Simulation summary

Within r²SCAN with semicore states, an In atom (bonded to 6 O at 2.07 to 2.40 Å) in amorphous In-Zn oxide (In:Zn = 5:1) (defect-free, quenched sample 5) (remark: such values missed their lab check, which had only other elements; a learned potential made the glass) is found to have a quadrupole coupling constant C_Q of ¹¹⁵In of -323 MHz.